Simulation summary

According to HSE06, Co substituting for Pd in WPd12 in Im-3 (1 in 24) has a substitution energy of -0.81 eV.

According to r2SCAN-L, a substitutional hafnium impurity at the zirconium site in intermetallic ZrIrIn5 in P4/mmm, no. 123 (on 1 of 4 sublattice sites) (remark: doubtful: it includes the strain energy of another functional's geometry) has a substitution energy of 0.72 eV.